First-principles data

Q: What does r2SCAN+rVV10 give for MoCl₅ adsorbed on bare α-quartz SiO₂(0001) with siloxane-bridge termination (molecular adsorbate, areal density 0.70 nm⁻²)?
A: The E_def(surface) is 0.01 eV, the adsorbate deformation energy is 0.05 eV, the interaction energy of the deformed adsorbate and surface is -0.49 eV, the dispersion component of the adsorption energy from the nonlocal correlation functional is -0.36 eV, the ΔZPE_ads is 0.02 eV and the largest harmonic wavenumber of the adsorbed species is 466 cm⁻¹.